DFT results

When CuInO2(11-20) [R-3m] on SrTiO3(110) [Pm-3m] is calculated with r²SCAN+rVV10, the work of separation is 1.46 J/m2, the d_min (film–substrate) is 2.01 Å and the interfacial dipole energy is 0.0708 eV.